Computed values

[LAK with a full core hole on r²SCAN geometries] amorphous In-Ga-Zn-O (In:Ga:Zn = 1:1:4), mean spectrum of 8 random O atoms, undefected host, quenched structure no. 4, broadening width 1 eV, energies corrected to reproduce the experimental peak in ZnO (remark: such values missed their lab check; a learned potential made the glass): onset of the O K-edge absorption (where the cross-section reaches 0.25 Mb) = 531.77 eV, centroid of the O K-edge absorption (over 528 to 548 eV) = 538.39 eV, peak energy of the O K-edge absorption (1st of 2 peaks) = 534.8 eV, peak energy of the O K-edge absorption (2nd of 2 peaks) = 536.8 eV
[r²SCAN with a full core hole] a-InGaZnO4 (cooling rate 270 K/ps), O atom (neighbours Ga at 1.85 Å (which has 4 O), Zn at 1.91 Å (4 O), Zn at 1.97 Å (4 O)), undefected host, quenched structure no. 1, broadening width 1 eV, energies corrected to reproduce the experimental peak in ZnO (remark: such values missed their lab check; a learned potential made the glass): onset of the O K-edge absorption (where the cross-section reaches 0.25 Mb) = 531.71 eV, centroid of the O K-edge absorption (over 528 to 548 eV) = 538.40 eV, peak energy of the O K-edge absorption (1st of 2 peaks) = 535.6 eV, peak energy of the O K-edge absorption (2nd of 2 peaks) = 540.8 eV
[LAK with a full core hole on r²SCAN geometries] amorphous In-Ga-Zn-O (In:Ga:Zn = 2:1:2), O atom (neighbours Zn at 1.85 Å (which has 4 O), Zn at 1.90 Å (4 O), In at 2.11 Å (5 O)), undefected host, quenched structure no. 4, broadening width 1 eV, energies corrected to reproduce the experimental peak in ZnO (remark: such values missed their lab check; a learned potential made the glass): onset of the O K-edge absorption (where the cross-section reaches 0.25 Mb) = 531.39 eV, centroid of the O K-edge absorption (over 528 to 548 eV) = 538.32 eV, peak energy of the O K-edge absorption (1st of 3 peaks) = 534.6 eV, peak energy of the O K-edge absorption (2nd of 3 peaks) = 541.1 eV, peak energy of the O K-edge absorption (3rd of 3 peaks) = 546.2 eV
[LAK with a full core hole on r²SCAN geometries] amorphous In-Ga-Zn oxide (In:Ga:Zn = 5:1:6), O atom (neighbours Zn at 1.96 Å (which has 4 O), In at 2.02 Å (4 O), In at 2.12 Å (5 O)), defect-free, quenched sample 3, 1 eV broadening, energy scale calibrated to ZnO's measured peak (remark: such values missed their lab check; a learned potential made the glass): onset of the O K-edge absorption (where the cross-section reaches 0.25 Mb) = 530.94 eV, centroid of the O K-edge absorption (over 528 to 548 eV) = 538.59 eV, peak energy of the O K-edge absorption (1st of 3 peaks) = 532.6 eV, peak energy of the O K-edge absorption (2nd of 3 peaks) = 538.6 eV, peak energy of the O K-edge absorption (3rd of 3 peaks) = 540.7 eV
[r²SCAN with half a core hole] amorphous In-Ga-Zn oxide (In:Ga:Zn = 1:3:6), O atom (neighbours Ga at 1.90 Å (which has 4 O), Zn at 1.92 Å (4 O), Zn at 2.03 Å (4 O), Zn at 2.09 Å (5 O)), defect-free, quenched sample 3, 1 eV broadening, energy scale calibrated to ZnO's measured peak (remark: such values missed their lab check; a learned potential made the glass): onset of the O K-edge absorption (where the cross-section reaches 0.25 Mb) = 532.28 eV, centroid of the O K-edge absorption (over 528 to 548 eV) = 539.09 eV, peak energy of the O K-edge absorption (1st of 3 peaks) = 534.5 eV, peak energy of the O K-edge absorption (2nd of 3 peaks) = 538.2 eV, peak energy of the O K-edge absorption (3rd of 3 peaks) = 539.6 eV
[r²SCAN with a full core hole] amorphous Ga2O3, O atom (of a hydroxyl; neighbours Ga at 1.92 Å (which has 4 O), Ga at 1.93 Å (5 O); H at 0.968 Å; 0.97 Å from the defect) at interstitial H (charge +1; as a hydroxyl; nearest metals Ga at 2.5 Å, Ga at 2.6 Å, Ga at 2.9 Å, Ga at 3.0 Å and Ga at 3.3 Å), 1 eV broadening, energy scale calibrated to ZnO's measured peak (remark: such values missed their lab check; a learned potential made the glass): onset of the O K-edge absorption (where the cross-section reaches 0.25 Mb) = 534.52 eV, centroid of the O K-edge absorption (over 528 to 548 eV) = 539.53 eV, peak energy of the O K-edge absorption (1st of 2 peaks) = 536.3 eV, peak energy of the O K-edge absorption (2nd of 2 peaks) = 542.8 eV
[r²SCAN with a full core hole] amorphous In-Ga-Zn-O (In:Ga:Zn = 1:1:2), O atom (neighbours Zn at 2.00 Å (which has 4 O), In at 2.17 Å (5 O), In at 2.27 Å (5 O), In at 2.28 Å (5 O); 2.82 Å from the defect) at an O vacancy (charge +2; the missing O was bonded to 1 In, 1 Ga and 2 Zn; nearest metals Zn at 1.8 Å, In at 2.3 Å, Zn at 2.5 Å, Zn at 3.0 Å and Ga at 3.1 Å), 1 eV broadening, energies calibrated against the measured ZnO peak (remark: such values missed their lab check; a learned potential made the glass; includes a lasting rearrangement of the glass): onset of the O K-edge absorption (where the cross-section reaches 0.25 Mb) = 531.32 eV, centroid of the O K-edge absorption (over 528 to 548 eV) = 538.12 eV, peak energy of the O K-edge absorption (1st of 2 peaks) = 532.5 eV, peak energy of the O K-edge absorption (2nd of 2 peaks) = 537.1 eV
[r²SCAN with a full core hole] amorphous ternary oxide containing indium and gallium in a mole ratio of 3 to 1, O atom (neighbours In at 2.00 Å (which has 5 O), In at 2.07 Å (5 O), In at 2.10 Å (6 O)), undefected host, quenched structure no. 2, broadening width 1 eV, energies corrected to reproduce the experimental peak in ZnO (remark: such values missed their lab check; a learned potential made the glass): onset of the O K-edge absorption (where the cross-section reaches 0.25 Mb) = 531.78 eV, centroid of the O K-edge absorption (over 528 to 548 eV) = 538.01 eV, peak energy of the O K-edge absorption (1st of 2 peaks) = 533.2 eV, peak energy of the O K-edge absorption (2nd of 2 peaks) = 537.6 eV
[r²SCAN with a full core hole] amorphous In-Ga-Zn oxide (In:Ga:Zn = 10:1:1), O atom (neighbours In at 2.02 Å (which has 5 O), In at 2.04 Å (5 O), In at 2.15 Å (4 O); 3.19 Å from the defect) at an O vacancy (charge 0; the missing O was bonded to 2 In and 1 Ga; nearest metals In at 1.7 Å, In at 1.8 Å, Ga at 2.2 Å, In at 3.6 Å and Zn at 3.8 Å), 1 eV broadening, energy scale calibrated to ZnO's measured peak (remark: such values missed their lab check; a learned potential made the glass; it may ionize in a larger cell): onset of the O K-edge absorption (where the cross-section reaches 0.25 Mb) = 531.25 eV, centroid of the O K-edge absorption (over 528 to 548 eV) = 538.47 eV, peak energy of the O K-edge absorption (1st of 4 peaks) = 533.7 eV, peak energy of the O K-edge absorption (2nd of 4 peaks) = 538.0 eV, peak energy of the O K-edge absorption (3rd of 4 peaks) = 539.9 eV, peak energy of the O K-edge absorption (4th of 4 peaks) = 546.2 eV
[LAK with a full core hole on r²SCAN geometries] amorphous In-Ga-Zn oxide (In:Ga:Zn = 4:2:3), O atom (neighbours Zn at 1.91 Å (which has 4 O), Zn at 2.05 Å (5 O), In at 2.13 Å (6 O)), defect-free, quenched sample 4, 1 eV broadening, energy scale calibrated to ZnO's measured peak (remark: such values missed their lab check; a learned potential made the glass): onset of the O K-edge absorption (where the cross-section reaches 0.25 Mb) = 531.19 eV, centroid of the O K-edge absorption (over 528 to 548 eV) = 538.45 eV, peak energy of the O K-edge absorption (the only peak) = 533.7 eV
[r²SCAN with a full core hole] amorphous In-Ga-Zn-O (In:Ga:Zn = 3:1:1), O atom (neighbours Zn at 1.99 Å (which has 4 O), In at 2.14 Å (6 O), In at 2.23 Å (6 O), In at 2.35 Å (6 O)), undefected host, quenched structure no. 2, broadening width 1 eV, energies corrected to reproduce the experimental peak in ZnO (remark: such values missed their lab check; a learned potential made the glass): onset of the O K-edge absorption (where the cross-section reaches 0.25 Mb) = 531.74 eV, centroid of the O K-edge absorption (over 528 to 548 eV) = 538.21 eV, peak energy of the O K-edge absorption (1st of 3 peaks) = 533.4 eV, peak energy of the O K-edge absorption (2nd of 3 peaks) = 537.2 eV, peak energy of the O K-edge absorption (3rd of 3 peaks) = 539.7 eV
[r²SCAN with a full core hole] amorphous In-Ga-Zn-O (In:Ga:Zn = 2:1:1), mean spectrum of 8 random O atoms, undefected host, quenched structure no. 2, broadening width 1 eV, energies corrected to reproduce the experimental peak in ZnO (remark: such values missed their lab check; a learned potential made the glass): onset of the O K-edge absorption (where the cross-section reaches 0.25 Mb) = 531.75 eV, centroid of the O K-edge absorption (over 528 to 548 eV) = 538.54 eV, peak energy of the O K-edge absorption (1st of 2 peaks) = 533.8 eV, peak energy of the O K-edge absorption (2nd of 2 peaks) = 537.5 eV
[r²SCAN with half a core hole] amorphous In-Ga-Zn-O (In:Ga:Zn = 2:2:1), mean spectrum of 32 random O atoms, defect-free model, absolute energies fixed by the experimental peak of ZnO, 1 eV broadening applied (remark: such values missed their lab check; a learned potential made the glass): onset of the O K-edge absorption (where the cross-section reaches 0.25 Mb) = 531.71 eV, centroid of the O K-edge absorption (over 528 to 548 eV) = 538.70 eV, peak energy of the O K-edge absorption (the only peak) = 538.0 eV
[r²SCAN with a full core hole] amorphous In-Ga-Zn-O (In:Ga:Zn = 1:3:2), O atom (neighbours Zn at 1.89 Å (which has 4 O), In at 2.03 Å (6 O), In at 2.18 Å (5 O)), undefected host, quenched structure no. 1, broadening width 1 eV, energies corrected to reproduce the experimental peak in ZnO (remark: such values missed their lab check; a learned potential made the glass): onset of the O K-edge absorption (where the cross-section reaches 0.25 Mb) = 531.31 eV, centroid of the O K-edge absorption (over 528 to 548 eV) = 538.29 eV, peak energy of the O K-edge absorption (1st of 3 peaks) = 532.7 eV, peak energy of the O K-edge absorption (2nd of 3 peaks) = 535.2 eV, peak energy of the O K-edge absorption (3rd of 3 peaks) = 539.3 eV
[LAK with a full core hole on r²SCAN geometries] amorphous In-Ga-Zn-O (In:Ga:Zn = 4:1:1), O atom (neighbours Ga at 1.79 Å (which has 4 O), In at 2.09 Å (5 O), In at 2.10 Å (6 O)), undefected host, quenched structure no. 2, broadening width 1 eV, energies corrected to reproduce the experimental peak in ZnO (remark: such values missed their lab check; a learned potential made the glass): onset of the O K-edge absorption (where the cross-section reaches 0.25 Mb) = 532.11 eV, centroid of the O K-edge absorption (over 528 to 548 eV) = 538.83 eV, peak energy of the O K-edge absorption (1st of 2 peaks) = 534.0 eV, peak energy of the O K-edge absorption (2nd of 2 peaks) = 544.2 eV
[r²SCAN with a full core hole] amorphous In-Ga-Zn-O (In:Ga:Zn = 3:1:2), O atom (neighbours Ga at 1.87 Å (which has 4 O), Ga at 1.97 Å (5 O), Zn at 2.00 Å (4 O), In at 2.63 Å (6 O)), undefected host, quenched structure no. 4, broadening width 1 eV, energies corrected to reproduce the experimental peak in ZnO (remark: such values missed their lab check; a learned potential made the glass): onset of the O K-edge absorption (where the cross-section reaches 0.25 Mb) = 532.51 eV, centroid of the O K-edge absorption (over 528 to 548 eV) = 538.79 eV, peak energy of the O K-edge absorption (1st of 2 peaks) = 534.7 eV, peak energy of the O K-edge absorption (2nd of 2 peaks) = 538.3 eV